r²SCAN + SOC gives O8 Ra1 Re2 (No. 164) a r2SCAN gap with the coupling of 4.41 eV.

r²SCAN + SOC predicts that Ba4O3F2 (C2/m) has a r2SCAN gap with the coupling of 3.24 eV.